Crystal; Space group; System; Method; Remark; Result
trigonal Hf2Sn2S3Se5; P3m1, no. 156; neutral hafnium self-interstitial, 36-atom supercell, elemental reference states; r²SCAN+D3(BJ); -; E_form -2.54 eV
cubic TaVRuAl; F-43m, no. 216; -; DFT (PBEsol); -; formation enthalpy -0.36 eV atom⁻¹
hexagonal Hf5CuSb3; P63/mcm, no. 193; neutral hafnium on the antimony site, supercell of 36 atoms; DFT (r2SCAN); -; "average outward relaxation of the first-neighbor shell around the defect 0.022 Å; maximum atomic displacement in the host lattice 0.179 Å"
cubic Au7Bi; Fm-3m, no. 225; -; DFT (r2SCAN); -; DOS near EF (about ±0.4 eV) 0.313 states/eV per atom
hexagonal Mg3Pd2AuGa3; P-62m, no. 189; copper at the magnesium position, 1/9 substitution; SevenNet-l3i5 (machine-learned potential); -; ΔE_sub 0.92 eV
Sc2Ni6B; Fm-3m; (111) surface, 4.3 Å film; DFT (LDA); doubtful: it includes the strain energy of another functional's geometry; surface formation energy 2.12 J m⁻²
orthorhombic WTiMo2S8; Pmm2, no. 25; scandium at the molybdenum position (site 2 of 2), 1/4 substitution; r²SCAN+D3(BJ)-ATM; -; ΔE_sub -0.72 eV
monoclinic PtTa2S6; C2/m, no. 12; bromine at the sulfur position (site 2 of 3), 1/18 substitution; DFT (r2SCAN); -; DOS near EF (about ±0.4 eV) 0.134 states/eV per atom
orthorhombic Co3Ni3Si4; Pmm2, no. 25; palladium at the nickel position (next to 2 Co, 3 Ni and 6 Si), 1/12 substitution; hybrid DFT (HSE06); -; "DOS near EF (about ±0.4 eV) 0.235 states/eV per atom; spin polarisation of the electronic states near the Fermi level -1.45 %; cell spin magnetic moment 17.58 μB; maximum site-projected spin moment 1.896 μB"
WMoTe4; -; sheet; DFT (PBEsol); -; electron affinity χ 3.66 eV
2H-BaNiO3; P63/mmc, no. 194; silicon at the oxygen position, 1/18 substitution; r²SCAN+rVV10; -; "cell spin magnetic moment 4 μB; maximum site-projected spin moment 0.804 μB"
(110)-oriented tetragonal Ta4Mn surface; I4/m, no. 87; slab thickness = 15.3 Å; MGGAC; -; work function φ 4.24 eV
orthorhombic Ca3Zn2Cd2; Immm, no. 71; -; DFT (PBEsol); -; "DOS near EF (about ±0.4 eV) 0.664 states/eV per atom; shear modulus (VRH average) 18.29 GPa; Young's modulus (Voigt–Reuss–Hill average) 47.17 GPa; maximum zone-centre vibrational frequency of the computational cell 195.8 cm-1; mixing enthalpy with respect to Immm Ca3Zn4 and Immm Ca3Cd4 -1.289 meV/atom; νH 0.290"
rhombohedral Ni2FeTaO6; R3, no. 146; phosphorus at the oxygen position (site 1 of 2), 1/24 substitution; revPBE0; -; "calculated E_gap (HOMO-LUMO) 2.203 eV; cell spin magnetic moment 19 μB; maximum site-projected spin moment 4.121 μB"
(110)-oriented tetragonal ScRh4 surface; I4/m, no. 87; slab thickness = 4.3 Å; hybrid DFT (HSE06); -; DOS near EF (about ±0.2 eV) 0.454 states/eV per atom
trigonal Ir2Rh3Co5; P3m1, no. 156; -; PBEsol+DMFT; -; "largest long-lived d-shell local moment in the paramagnetic state 1.022 μB; highest instantaneous on-site magnetic moment of the d electrons 1.738 μB"